First-principles data

1. gaseous Fe(C5H7O3)3 (C5H7O3 has SMILES COC(=O)C=C(C)[O-]), from the crystal with space group P-1, 2 formula units per primitive cell, hypothetical packing copied from the Al analogue: r2SCAN on geometries relaxed in each spin energy gap E(S = 1/2) − E(S = 5/2) 46 kJ/mol, energy gap E(S = 3/2) − E(S = 5/2) 76 kJ/mol